Computed values

We ran HSE06 ΔSCF on r2SCAN geometries on an In atom (with a share of the trapped electrons; neighbours O at 2.15, 2.26, 2.27, 2.31 and 2.49 Å; nearest metal Zn at 2.87 Å; 2.91 Å from the defect) at interstitial H (charge -1; as a hydroxyl; nearest metals Zn at 2.3 Å, Zn at 2.4 Å, In at 2.5 Å, Zn at 2.7 Å and Ga at 2.8 Å) in amorphous mixed oxide of indium, gallium and zinc in the atomic proportions 5:1:3 (remark: not checked against measurements; a learned potential made the glass; the structure isn't a minimum in HSE06; it may ionize in a larger cell; metals trap two of the electrons, and in HSE06 such forms are almost never as stable as charge +1; includes a lasting rearrangement of the glass; without the cell's charged background, about 0.2 eV higher per unit of positive charge) and found that its indium 3d core-level binding energy minus its mean value in the film without defects is -0.66 eV. We ran HSE06 ΔSCF on r2SCAN geometries on the nearest metal to an H on metal at an O vacancy holding one H (charge +1) in amorphous InGaO_x (In/Ga = 2/1) (remark: not checked against measurements; a learned potential made the glass; without the cell's charged background, about 0.2 eV higher per unit of positive charge; some sites include a lasting rearrangement of the glass) and found that its mean In 3d core-level binding-energy shift over 10 In sites (relative to the In mean in the defect-free film) is 0.19 eV, its minimum In 3d core-level shift (CLS) across 10 In sites, referenced to the mean In binding energy in the defect-free film is -0.35 eV, its ΔBE(In 3d) relative to the In mean in the defect-free film (max of 10 In sites) is 0.55 eV, its ΔBE(In 3d) vs. the defect-free film's In mean, avg. of the 3 sites bonded to 4 O + 1 H is 0.20 eV and its ΔBE(In 3d) vs. the defect-free film's In mean, avg. of the 5 sites bonded to 5 O + 1 H is 0.27 eV. When an In atom (bonded to 5 O at 2.03 to 2.28 Å; 4.2 Å from the defect's centre; 3.1 Å into the amorphous In2O3 from the interface) at an O vacancy with added N (charge +5; 0.4 Å into the amorphous In2O3 from the interface) in a stack of amorphous HfO2 on amorphous In2O3 is calculated with PBEsol ΔSCF on HSE06 geometries (remark: atoms' shifts narrowly missed their lab check; one small model of the interface; includes a wider rearrangement of the stack; an unsure alignment; atoms move off their sites; the passivant doesn't stay bonded at the defect; a lower structure may be missing), the In 3d core-electron binding energy shift (ΔCEBE), zeroed at the interior average of the amorphous In2O3 film without the defect is 0.30 eV, the initial-state component of the In 3d binding-energy shift, referenced to the average peak position inside the pristine a-In2O3 is 0.32 eV and the final-state term in ΔE_B(In 3d), taking the interior mean of the defect-free amorphous In2O3 as zero is -0.02 eV. When an In atom (with a share of the trapped electrons; neighbours O at 2.09, 2.16, 2.25 and 2.28 Å; nearest metal In at 2.84 Å; 1.96 Å from the defect) at an O vacancy (charge 0; the missing O was bonded to 4 In; nearest metals In at 1.4 Å, In at 2.0 Å, In at 2.4 Å, In at 2.8 Å and Zn at 3.7 Å) in amorphous InZnO_x (In/Zn = 2/1) is calculated with HSE06 ΔSCF on r2SCAN geometries (remark: not checked against measurements; a learned potential made the glass), the indium 3d core-level binding energy minus its mean value in the film without defects is -0.14 eV. When an In atom (bonded to 5 O at 1.99 to 2.39 Å; 4.2 Å from the defect's centre; 1.2 Å into the amorphous InGaZnO4 from the interface) at N on O's site with added H (charge +6; 0.2 Å into the amorphous InGaZnO4 from the interface) in a stack of a-SiO2/a-InGaZnO4 stack (model 2) is calculated with r2SCAN ΔSCF on HSE06 geometries (remark: atoms' shifts narrowly missed their lab check; one small model of the interface; includes a wider rearrangement of the stack; an unsure alignment; a final state kept from drawing electrons into an empty level), the In 3d core-electron binding energy shift (ΔCEBE), zeroed at the interior average of the amorphous InGaZnO4 film without the defect is 1.44 eV. We ran r2SCAN ΔSCF on an In atom (with a share of the trapped electrons; neighbours O at 2.25, 2.30, 2.31, 2.34 and 2.44 Å; nearest metal In at 3.09 Å; 3.0 Å from the defect) at interstitial H (charge -1; as a hydroxyl; nearest metals Ga at 2.5 Å, In at 2.7 Å, In at 2.9 Å, In at 2.9 Å and In at 3.0 Å) in amorphous In-Ga-Zn oxide (In:Ga:Zn = 3:2:1) (remark: not checked against measurements; a learned potential made the glass; it may ionize in a larger cell; metals trap two of the electrons, and in HSE06 such forms are almost never as stable as charge +1; includes a lasting rearrangement of the glass; without the cell's charged background, about 0.2 eV higher per unit of positive charge) and found that its indium 3d core-level binding energy minus its mean value in the film without defects is -0.29 eV. We ran LAK ΔSCF on r2SCAN geometries on an In atom (neighbours O at 2.07, 2.14, 2.17 and 2.23 Å; H at 1.97 Å; nearest metal Zn at 3.22 Å; 1.97 Å from the defect) at an O vacancy holding one H (charge +1; as H on metal; the missing O was bonded to 2 In and 1 Ga; nearest metals In at 2.1 Å, In at 2.3 Å, Ga at 2.7 Å, Zn at 3.0 Å and Ga at 3.2 Å) in amorphous mixed oxide of indium, gallium and zinc in the atomic proportions 2:1:3 (remark: not checked against measurements; a learned potential made the glass; includes a lasting rearrangement of the glass; without the cell's charged background, about 0.2 eV higher per unit of positive charge) and found that its indium 3d core-level binding energy minus its mean value in the film without defects is 0.55 eV. We ran LAK ΔSCF on r2SCAN geometries on a metal with a share of the trapped electrons at an O vacancy (charge 0) in amorphous InGaO_x (In/Ga = 3/1) (remark: not checked against measurements; a learned potential made the glass; most sites may ionize in a larger cell; some sites aren't minima in HSE06; some sites include a lasting rearrangement of the glass) and found that its mean shift in In 3d core-electron binding energy (ΔCEBE) across the 14 sites whose first coordination shell is 5 O, measured from the In average in the defect-free film is -0.33 eV. We ran HSE06 ΔSCF on r2SCAN geometries on an In atom (with a share of the trapped electrons; neighbours O at 2.14, 2.18, 2.30 and 2.32 Å; nearest metal Ga at 2.61 Å; 1.52 Å from the defect) at an O vacancy with one H 2.6 Å away (charge -1; as H on metal; the missing O was bonded to 1 In, 1 Ga and 1 Zn; the metals nearest to the vacant site are In at 1.5 Å, Ga at 1.6 Å, Ga at 2.6 Å, Ga at 3.5 Å and Ga at 3.6 Å) in amorphous InGaZnO4 (a-InGaZnO4) (remark: not checked against measurements; a learned potential made the glass; the structure isn't a minimum in HSE06; metals trap two of the electrons, and in HSE06 such forms are almost never as stable as charge +1; without the cell's charged background, about 0.2 eV higher per unit of positive charge) and found that its indium 3d core-level binding energy minus its mean value in the film without defects is -0.53 eV. We ran HSE06 ΔSCF on r2SCAN geometries on an In atom (neighbours O at 2.04, 2.14, 2.17 and 2.51 Å; H at 1.73 Å; nearest metal Ga at 3.22 Å; 1.73 Å from the defect) at an O vacancy holding two H (charge 0; as two H on metals; the missing O was bonded to 2 In and 1 Ga; nearest metals Ga at 1.7 Å, In at 2.2 Å, In at 2.2 Å, In at 3.6 Å and Ga at 3.7 Å) in amorphous InGaO_x (In/Ga = 1/1) (remark: not checked against measurements; a learned potential made the glass) and found that its indium 3d core-level binding energy minus its mean value in the film without defects is -0.02 eV. We ran r2SCAN ΔSCF on an In atom (with a share of the trapped electrons; neighbours O at 2.09, 2.10 and 2.18 Å; nearest metal In at 2.96 Å; 3.32 Å from the defect) at interstitial H (charge -1; as a hydroxyl; nearest metals Zn at 2.6 Å, Zn at 2.6 Å, In at 2.7 Å, In at 2.7 Å and Zn at 3.0 Å) in amorphous InZnO_x (In/Zn = 1/1) (remark: not checked against measurements; a learned potential made the glass; it may ionize in a larger cell; metals trap two of the electrons, and in HSE06 such forms are almost never as stable as charge +1; includes a lasting rearrangement of the glass; without the cell's charged background, about 0.2 eV higher per unit of positive charge) and found that its indium 3d core-level binding energy minus its mean value in the film without defects is -0.59 eV. When an In atom (with a share of the trapped electrons; neighbours O at 2.17 and 2.18 Å; nearest metal In at 3.08 Å; 2.49 Å from the defect) at an O vacancy holding one H (charge -1; as H on metal; the missing O was bonded to 2 In and 1 Ga; nearest metals Ga at 1.6 Å, In at 2.4 Å, In at 2.5 Å, Ga at 3.2 Å and Ga at 3.4 Å) in amorphous InGaO_x (In/Ga = 1/2) is calculated with r2SCAN ΔSCF (remark: not checked against measurements; a learned potential made the glass; metals trap two of the electrons, and in HSE06 such forms are almost never as stable as charge +1; includes a lasting rearrangement of the glass; without the cell's charged background, about 0.2 eV higher per unit of positive charge), the indium 3d core-level binding energy minus its mean value in the film without defects is -0.33 eV. When an In atom (with a share of the trapped electrons; neighbours O at 2.14, 2.14 and 2.17 Å; nearest metal Ga at 2.65 Å; 1.52 Å from the defect) at an O vacancy (charge 0; the missing O was bonded to 1 In and 2 Ga; nearest metals In at 1.5 Å, Ga at 1.6 Å, Ga at 2.4 Å, Zn at 2.7 Å and In at 3.4 Å) in amorphous In-Ga-Zn oxide (In:Ga:Zn = 3:1:1) is calculated with LAK ΔSCF on r2SCAN geometries (remark: not checked against measurements; a learned potential made the glass), the indium 3d core-level binding energy minus its mean value in the film without defects is -0.03 eV. We ran HSE06 ΔSCF on r2SCAN geometries on the Te_{As}–V_{As} pair in CuAu-I ordered In0.5Ga0.5As (space group P-4m2) (In and Ga in alternate (001) planes (the real alloy is mostly random), charge 0, atom: In with 1 Ga at 2.71 Å, 2 As at 2.80 to 2.82 Å, 1 In at 2.94 Å and 1 Te at 3.43 Å, part of the defect) (remark: such values missed their lab check, which had only other elements; one k-point can split like atoms by about 0.3 eV) and found that its In 3d binding energy shift with respect to the pristine bulk is -0.18 eV. When an In atom (neighbours O at 2.06, 2.10, 2.14, 2.14 and 2.18 Å; nearest metal Zn at 3.01 Å) in amorphous In-Ga-Zn oxide (In:Ga:Zn = 1:3:6) (defect-free, quenched sample 7) is calculated with HSE06 ΔSCF on r2SCAN geometries (remark: not checked against measurements; a learned potential made the glass), the indium 3d core-level binding energy minus its mean value in the film without defects is -0.01 eV. When an In atom (with a share of the trapped electrons; neighbours O at 2.04, 2.09 and 2.11 Å; nearest metal In at 2.88 Å; 1.65 Å from the defect) at an O vacancy (charge 0; the missing O was bonded to 3 In; nearest metals In at 1.6 Å, In at 1.7 Å, In at 2.0 Å and In at 3.8 Å) in amorphous InZnO_x (In/Zn = 5/1) is calculated with r2SCAN ΔSCF (remark: not checked against measurements; a learned potential made the glass), the indium 3d core-level binding energy minus its mean value in the film without defects is -0.06 eV. When an In atom (neighbours O at 2.04, 2.06, 2.16, 2.33, 2.33 and 2.37 Å; nearest metal Ga at 3.16 Å) in amorphous mixed oxide of indium, gallium and zinc in the atomic proportions 1:2:1 (pristine, quenched model 8) is calculated with HSE06 ΔSCF on r2SCAN geometries (remark: not checked against measurements; a learned potential made the glass), the indium 3d core-level binding energy minus its mean value in the film without defects is 0.06 eV. When an In atom (with a share of the trapped electrons; neighbours O at 2.06, 2.24 and 2.30 Å; nearest metal In at 2.91 Å; 1.34 Å from the defect) at an O vacancy (charge 0; the missing O was bonded to 2 In and 1 Ga; nearest metals In at 1.3 Å, In at 1.8 Å, Ga at 2.9 Å, Zn at 3.3 Å and Zn at 3.5 Å) in amorphous mixed oxide of indium, gallium and zinc in the atomic proportions 1:3:2 is calculated with LAK ΔSCF on r2SCAN geometries (remark: not checked against measurements; a learned potential made the glass), the indium 3d core-level binding energy minus its mean value in the film without defects is -0.19 eV. When an In atom (with a share of the trapped electrons; neighbours O at 2.16, 2.21, 2.23 and 2.26 Å; nearest metal Zn at 2.63 Å; 2.59 Å from the defect) at interstitial H (charge -1; as a hydroxyl; nearest metals Zn at 2.4 Å, Zn at 2.4 Å, Zn at 2.4 Å, Zn at 2.4 Å and In at 2.5 Å) in amorphous InZnO_x (In/Zn = 1/2) is calculated with r2SCAN ΔSCF (remark: not checked against measurements; a learned potential made the glass; it may ionize in a larger cell; metals trap two of the electrons, and in HSE06 such forms are almost never as stable as charge +1; without the cell's charged background, about 0.2 eV higher per unit of positive charge), the indium 3d core-level binding energy minus its mean value in the film without defects is -0.55 eV. We ran LAK ΔSCF on r2SCAN geometries on an In atom (neighbours O at 1.99, 2.08, 2.11, 2.23 and 2.36 Å; nearest metal In at 3.24 Å; 2.27 Å from the defect) at an O vacancy (charge +2; the missing O was bonded to 3 In; nearest metals In at 2.3 Å, In at 2.3 Å, In at 2.6 Å, In at 3.0 Å and In at 3.5 Å) in amorphous In2O3 (remark: not checked against measurements; a learned potential made the glass; includes a lasting rearrangement of the glass; without the cell's charged background, about 0.2 eV higher per unit of positive charge) and found that its indium 3d core-level binding energy minus its mean value in the film without defects is 0.15 eV. When an In atom (bonded to 4 O at 2.06 to 2.49 Å and 1 N at 2.17 Å; bonded to the added N; 6.0 Å into the amorphous InGa3Zn2O8 from the other interface) at an O vacancy with added N (charge 0; spin moment 1 μB; 6.4 Å into the amorphous InGa3Zn2O8 from the interface) in a stack of amorphous InGa3Zn2O8 capped with amorphous HfO2 is calculated with HSE06 ΔSCF (remark: atoms' shifts narrowly missed their lab check; one small model of the interface; the mean of any spin-split line), the In 3d core-electron binding energy shift (ΔCEBE), zeroed at the interior average of the amorphous InGa3Zn2O8 film without the defect is 0.07 eV. When an In atom (with a share of the trapped electrons; neighbours O at 2.11, 2.12, 2.17 and 2.20 Å; nearest metal Zn at 2.60 Å; 2.17 Å from the defect) at an O vacancy with one H 3.7 Å away (charge -1; as H on metal; the missing O was bonded to 1 In, 1 Ga and 2 Zn; the metals nearest to the vacant site are Zn at 1.6 Å, In at 2.0 Å, In at 2.2 Å, Zn at 2.3 Å and Ga at 3.0 Å) in amorphous mixed oxide of indium, gallium and zinc in the atomic proportions 4:2:3 is calculated with r2SCAN ΔSCF (remark: not checked against measurements; a learned potential made the glass; it may ionize in a larger cell; metals trap two of the electrons, and in HSE06 such forms are almost never as stable as charge +1; without the cell's charged background, about 0.2 eV higher per unit of positive charge), the indium 3d core-level binding energy minus its mean value in the film without defects is -0.07 eV. We ran r2SCAN ΔSCF on an In atom (with a share of the trapped electrons; neighbours O at 2.16, 2.18, 2.18 and 2.29 Å; nearest metal Zn at 2.65 Å; 2.1 Å from the defect) at an O vacancy holding one H (charge -1; as H on metal; the missing O was bonded to 1 In and 3 Zn; nearest metals Zn at 1.6 Å, Zn at 1.9 Å, In at 2.1 Å, Zn at 2.5 Å and Zn at 3.1 Å) in amorphous In-Zn oxide (In:Zn = 1:5) (remark: not checked against measurements; a learned potential made the glass; it may ionize in a larger cell; metals trap two of the electrons, and in HSE06 such forms are almost never as stable as charge +1; without the cell's charged background, about 0.2 eV higher per unit of positive charge) and found that its indium 3d core-level binding energy minus its mean value in the film without defects is -0.64 eV. When an In atom (neighbours O at 2.11, 2.17, 2.20 and 2.26 Å; H at 1.92 Å; nearest metal In at 3.16 Å; 1.92 Å from the defect) at interstitial H (charge -1; as H on metal; nearest metals In at 1.9 Å, In at 2.0 Å, Zn at 2.5 Å, In at 3.0 Å and In at 3.6 Å) in amorphous In-Ga-Zn oxide (In:Ga:Zn = 10:1:1) is calculated with r2SCAN ΔSCF (remark: not checked against measurements; a learned potential made the glass; usually not the lowest form at this charge; without the cell's charged background, about 0.2 eV higher per unit of positive charge), the indium 3d core-level binding energy minus its mean value in the film without defects is 0.25 eV.